DFT results

With DFT (r2SCAN), we obtain for the recoil ejection of SiH from the surface of initially bare Si(111), with adatoms and rest atoms (2×2), then modified (added H: 2.6 per nm²) (kick along the outward normal to the group SiH as a whole, which has 3 Si-Si bonds to the surface and whose Si lies 2.86 Å below the highest atom, 1.54 nm² cell at 0 K) a mean Si-Si bond length between it and the surface before the kick of 2.37 Å, a pre-kick Si-H bond length in the group of 1.49 Å and a net Bader charge on the group before the kick of 0.01 e.